First-principles data

At the r²SCAN level, Sr2ScAlS5 (Cmc21) shows a largest shear thickness coupling k2 of 0.5 %, a largest clamped film e31f of 0.18 C/m² and a largest harvesting figure of 0.28 GPa.
At the r²SCAN level, La2MnZnAs2O2 (P-4m2) shows a rms displacement along one axis at 298 K (La) of 0.077 Å, a rms displacement along one axis at 298 K (Mn) of 0.092 Å, a rms displacement along one axis at 298 K (Zn) of 0.101 Å, a rms displacement along one axis at 298 K (As) of 0.088 Å and a rms displacement along one axis at 298 K (O) of 0.085 Å.
According to r²SCAN, strontium molybdate (Cmcm) (at 300 K) has a lattice thermal conductivity within one 100 nm grain (a) of 3.5 W/(m K), a lattice thermal conductivity within one 100 nm grain (b) of 3.0 W/(m K) and a lattice thermal conductivity within one 100 nm grain (c) of 2.2 W/(m K).
According to r²SCAN, Hf4BiAsP2 (P-6m2) has a plasma energy (a) of 2.7 eV and a plasma energy (c) of 1.9 eV.
At the HSE06 level, holes in DyAuGe (P63mc) shows a highest power factor over relaxation time (300 K) of 1.0 ×10¹⁰ W/(m K² s), a highest power factor over relaxation time (600 K) of 4.5 ×10¹⁰ W/(m K² s) and a highest power factor over relaxation time (900 K) of 10 ×10¹⁰ W/(m K² s).
According to r²SCAN+U, Ca2MnInO5 (P21) (at 300 K) has a median speed (heat carriers along the best direction) of 2.2 km/s and a median lifetime (heat carriers along the best direction) of 1.6 ps.
At the r²SCAN + spin-orbit coupling level, conduction electrons in β-barium hexafluorozirconate (remark: The electrons are so heavy that they may hop rather than move in bands, which the calculation assumes) shows a highest power factor over relaxation time (300 K) of 7.9 ×10¹⁰ W/(m K² s), a highest power factor over relaxation time (600 K) of 9.4 ×10¹⁰ W/(m K² s) and a highest power factor over relaxation time (900 K) of 9.8 ×10¹⁰ W/(m K² s).
At the HSE06 + spin-orbit coupling level, holes in ordered Mg0.5Cd0.5Te0.75Se0.25 (C2) shows a highest power factor over relaxation time (300 K) of 7.1 ×10¹⁰ W/(m K² s), a highest power factor over relaxation time (600 K) of 21 ×10¹⁰ W/(m K² s) and a highest power factor over relaxation time (900 K) of 35 ×10¹⁰ W/(m K² s).